Simulation summary

PBE+D3(BJ) gives a 2D form of rhombohedral SbNbN2Cl2 [R3m] (1 layer) (remark: doubtful) a workfunction of 6.15 eV.

DFT (PBEsol) predicts that the (11-20) surface of GaSbP6 [R3m] (10.9 Å film) has a workfunction of 4.71 eV.

DFT (PBEsol) gives the neutral Ir_i defect in hexagonal close-packed Ir (36-atom cell) a mean density of states in a window of roughly ±0.4 eV centred on E_F of 1.102 states/eV per atom.

DFT (PBE) gives the (111) surface of Tl2SnCl6 [Fm-3m] (11.9 Å film) an IP of 7.36 eV.